Calculated properties

Crystal	Space group	Theory	Formation energy per atom [eV atom⁻¹]
barium calcium zirconium oxide BaCaZr2O6	Amm2	DFT (PBEsol)	-3.3